Crystal & Symmetry & System & Theory & Remark & Result & experiment \\
\hline
Cu2ZnSnS4 & P-42c & neutral S-on-Sn antisite, 32-atom cell & mTASK & - & calculated widest gap near the Fermi level 0.642 eV; calculated gap between filled and empty levels 0.000 eV & - \\
tetragonal Cu2InBS4 & I-4 & point defect P_S, 1 of 20 replaced & HSE06 & - & calculated widest gap near the Fermi level 1.499 eV; calculated gap between filled and empty levels 0.629 eV; net spin moment of the cell 1 μB; largest spin moment on one atom 0.203 μB & - \\
orthorhombic K2TlCl3 & Immm & point defect K_Tl (q = 0), periodic cell with 30 atoms & r2SCAN+rVV10 & - & calculated widest gap near the Fermi level 4.485 eV; calculated gap between filled and empty levels 4.485 eV & - \\
orthorhombic Rb2Zn3S4 & Ibam & point defect v_Zn (q = 0) (site 1 of 2), periodic cell with 36 atoms & HSE06 & - & calculated widest gap near the Fermi level 2.929 eV; calculated gap between filled and empty levels 0.523 eV; net spin moment of the cell 2 μB; largest spin moment on one atom 0.320 μB & - \\
chalcopyrite zinc germanium arsenide & - & point defect Se_Ge, 1 of 8 replaced & DD-RSH-CAM & - & calculated widest gap near the Fermi level 0.389 eV; calculated gap between filled and empty levels 0.389 eV & undoped ZnGeAs2 (I-42d): band gap = 1.15 eV \\
orthorhombic ordered In0.75Ga0.25Se & Pmm2 & point defect Sn_Ga, 1 of 4 replaced & HSE06+D3(BJ) & - & calculated widest gap near the Fermi level 0.708 eV; calculated gap between filled and empty levels 0.000 eV & - \\
monoclinic KGaSe2 & C2/c & point defect As_Se, 1 of 16 replaced & HSE06 & - & calculated widest gap near the Fermi level 1.556 eV; calculated gap between filled and empty levels 1.422 eV; net spin moment of the cell 1 μB; largest spin moment on one atom 0.430 μB & - \\
triclinic BiSb3Se4Te2 & P1 & - & rVV10 & - & calculated widest gap near the Fermi level 0.251 eV; calculated gap between filled and empty levels 0.251 eV & - \\
tetragonal potassium magnesium chloride (KMgCl3) & P4/mbm & point defect v_Cl (q = 0) (2-fold site), periodic cell with 40 atoms & HSE06 & - & calculated widest gap near the Fermi level 4.380 eV; calculated gap between filled and empty levels 1.041 eV; net spin moment of the cell 1 μB; largest spin moment on one atom 0.059 μB & - \\
orthorhombic ordered ZnCl1.5Br0.5 & Pmm2 & point defect Al_Zn (next to 2 Br and 2 Cl), 1 of 8 replaced & HSE06+D3(BJ) & - & calculated widest gap near the Fermi level 3.914 eV; calculated gap between filled and empty levels 0.000 eV & - \\
tetragonal yttrium fluorosulfide & - & - & PBEsol & - & calculated widest gap near the Fermi level 1.107 eV; calculated gap between filled and empty levels 1.107 eV & - \\
monoclinic Ga7P6As & Cm & point defect v_P (q = 0) (site 6 of 6), periodic cell with 28 atoms & PBEsol & doubtful: it relaxed to a cell whose proportions differ from the given one's by over 8% & calculated widest gap near the Fermi level 0.321 eV; calculated gap between filled and empty levels 0.000 eV & - \\
orthorhombic ordered Cd0.75Zn0.25Se0.75Te0.25 & Pmm2 & - & CAM-B3LYP & - & calculated widest gap near the Fermi level 3.693 eV; calculated gap between filled and empty levels 3.693 eV & - \\
monoclinic ordered Sn0.5Ge0.5SSe & P21/m & - & r2SCAN+rVV10 & - & calculated widest gap near the Fermi level 0.665 eV; calculated gap between filled and empty levels 0.665 eV & - \\
rhombohedral Sr2YAsO6 & R-3 & point defect Si_As, 1 of 4 replaced & HSE06 & - & calculated widest gap near the Fermi level 4.811 eV; calculated gap between filled and empty levels 0.472 eV; net spin moment of the cell 1 μB; largest spin moment on one atom 0.141 μB & - \\
Na4TiO4 & P-1 & - & HSE06 & - & calculated widest gap near the Fermi level 4.953 eV; calculated gap between filled and empty levels 4.953 eV & - \\